Compound; System; Method; Remark; Result
Nb_Mg-doped MgZnO2 (Pmc2_1, 3.12% of Mg sites, 6.6×10^20 cm^-3); ordered alloy, periodic array of neutral dopants, at the undoped r2SCAN lattice, no spin-orbit coupling; TASK on r2SCAN geometries; not checked against measurements; "theoretical mean height above the valence band edge of the majority-spin impurity band in the forbidden gap 3.20 eV; theoretical energy of the in-gap impurity band bottom in the majority-spin channel with respect to the valence band edge 3.19 eV; theoretical in-gap impurity band (IB) upper edge for majority spin (VBM = 0) 3.21 eV; electron filling of the in-gap majority-spin dopant band 100 %; Nb site-projected character of the majority-spin impurity band (IB) within the bandgap 80 %; contribution from the neighbours of Nb to the impurity band in the band gap (majority spin) 14 %"
V-substituted SiGe (F-43m, Si-site dopant fraction 6.25%, dopant concentration 1.5×10²¹ cm⁻³); ordered alloy, periodic array of neutral dopants, at the undoped r2SCAN lattice, no spin-orbit coupling; TASK on r2SCAN geometries; not checked against measurements; "theoretical mean height above the valence band edge of the majority-spin impurity band in the forbidden gap 1.18 eV; theoretical energy of the in-gap impurity band bottom in the majority-spin channel with respect to the valence band edge 1.05 eV; theoretical in-gap impurity band (IB) upper edge for majority spin (VBM = 0) 1.50 eV; electron filling of the in-gap majority-spin dopant band 0.0 %; V site-projected character of the majority-spin impurity band (IB) within the bandgap 59 %; contribution from the neighbours of V to the impurity band in the band gap (majority spin) 12 %"
cubic BN (F-43m) with Cd on 3.12% of the B sites (2.7×10²¹ cm⁻³); periodic array of neutral dopants, at the undoped r2SCAN lattice, no spin-orbit coupling; TASK on r2SCAN geometries; "not checked against measurements; the valence band edge is ill-defined"; "theoretical mean height above the valence band edge of the majority-spin impurity band in the forbidden gap 0.40 eV; theoretical energy of the in-gap impurity band bottom in the majority-spin channel with respect to the valence band edge 0.29 eV; theoretical in-gap impurity band (IB) upper edge for majority spin (VBM = 0) 0.57 eV; electron filling of the in-gap majority-spin dopant band 100 %; Cd site-projected character of the majority-spin impurity band (IB) within the bandgap 18 %; contribution from the neighbours of Cd to the impurity band in the band gap (majority spin) 40 %"
Si3Ge:Mn (P-4m2, [Mn] = 7.5×10²⁰ cm⁻³, 6.25% of Ge sites); ordered alloy, periodic array of neutral dopants, at the undoped r2SCAN lattice, no spin-orbit coupling; TASK on r2SCAN geometries; "not checked against measurements; its carriers are neither clearly free nor bound; the valence band edge is ill-defined"; "theoretical mean height above the valence band edge of the majority-spin impurity band in the forbidden gap 0.34 eV; theoretical energy of the in-gap impurity band bottom in the majority-spin channel with respect to the valence band edge 0.12 eV; theoretical in-gap impurity band (IB) upper edge for majority spin (VBM = 0) 0.65 eV; electron filling of the in-gap majority-spin dopant band 3 %; Mn site-projected character of the majority-spin impurity band (IB) within the bandgap 24 %; contribution from the neighbours of Mn to the impurity band in the band gap (majority spin) 25 %"
rutile GeO2 (P42/mnm) doped with Nb on 2.08% of the Ge sites (7.5×10²⁰ cm⁻³); periodic array of neutral dopants, at the undoped r2SCAN lattice, no spin-orbit coupling; TASK on r2SCAN geometries; not checked against measurements; "theoretical mean height above the valence band edge of the majority-spin impurity band in the forbidden gap 2.74 eV; theoretical energy of the in-gap impurity band bottom in the majority-spin channel with respect to the valence band edge 2.73 eV; theoretical in-gap impurity band (IB) upper edge for majority spin (VBM = 0) 2.74 eV; electron filling of the in-gap majority-spin dopant band 100 %; Nb site-projected character of the majority-spin impurity band (IB) within the bandgap 80 %; contribution from the neighbours of Nb to the impurity band in the band gap (majority spin) 4 %"
GaAlAs2:C (P-4m2, [C] = 6.8×10²⁰ cm⁻³, 6.25% of Al sites); ordered alloy, periodic array of neutral dopants, at the undoped r2SCAN lattice, no spin-orbit coupling; DFT (r2SCAN); not checked against measurements; "theoretical mean height above the valence band edge of the majority-spin impurity band in the forbidden gap 1.07 eV; theoretical energy of the in-gap impurity band bottom in the majority-spin channel with respect to the valence band edge 0.71 eV; theoretical in-gap impurity band (IB) upper edge for majority spin (VBM = 0) 1.18 eV; electron filling of the in-gap majority-spin dopant band 89 %; C site-projected character of the majority-spin impurity band (IB) within the bandgap 21 %; contribution from the neighbours of C to the impurity band in the band gap (majority spin) 36 %"